crystal & case & method & remark & frequency ν of the softer of the two Si vibrations perpendicular to the diffusion path, host held fixed [cm^-1] & frozen-host vibration frequency of the silicon atom for the harder of its two modes transverse to the path [cm^-1] \\
\hline
activated complex for silicon diffusion into the (111) face of rhodium & 1.8 Si atoms/nm², between the most stable surface site and the most stable site 2.15–4.3 Å below the surface & rev-vdW-DF2 & the saddle leads to a state with a displaced host atom & 229 & 438 \\